DFT results

thermal ALD of NiSi₂ on Si-terminated NiSi₂(111) using Ni(CO)₄ and then SiH₂Cl₂, doses: 10 Pa for 2 s then 100 Pa for 10 s, with 5 s purges by a mean-field microkinetic model on rev-vdW-DF2 (worse than guessing on published processes) (remark: this model missed its lab check; growth from the precursor alone may be false; the model has no sink for the precursor's carbon, so any that stays limits growth; saturation is unsure, as dense layers rebuild the surface; no growth of NiSi2, with solid C favoured; that may be false, as this functional puts deposition too far uphill; not yet steady) => net Ni growth per cycle (200 °C) 0.016 atoms/nm², net Si growth per cycle (200 °C) 0.00 atoms/nm²
NiSi thermal ALD on Ni/Si-terminated NiSi(111) using sequential pulses of NiCl₂(TMEDA), SiCl₄ and H₂, doses: 10 Pa for 2 s then 100 Pa for 10 s then 100 Pa for 10 s, with 5 s purges, tmeda: tetramethylethylenediamine by a mean-field microkinetic model on optB88-vdW//rev-vdW-DF2 (worse than guessing on published processes) (remark: this model missed its lab check; growth from the precursor alone may be false; the model has no sink for the precursor's carbon, so any that stays limits growth; some by-products' volatility is assumed; self-limited growth, off the film's composition; not yet steady) => net Ni growth per cycle (200 °C) 0.17 atoms/nm², net Si growth per cycle (200 °C) 0.00 atoms/nm²